First-principles data

BaAuGe (space group P63/mmc), Zn substituting for Au, 1 in 8
functional: MACE-MPA-0 (machine-learned potential)
substitution energy: 0.47 eV

A15 Nb$_3$Si, hafnium replacing niobium ($\mathrm{Hf_{Nb}}$), 1 in 24
functional: HSE06
remark: doubtful: the cells may differ in a second way, such as a distortion that only some of them made, so their differences needn't come from the stated change
substitution energy: 0.40 eV

IrSF (space group R3m), antimony replacing sulfur ($\mathrm{Sb_{S}}$), 1 in 16
functional: r2SCAN+rVV10
substitution energy: 1.77 eV

barium bismuthate (space group R3), tin replacing bismuth ($\mathrm{Sn_{Bi}}$) (site 2 of 2), 1 in 8
functional: r2SCAN
substitution energy: -2.06 eV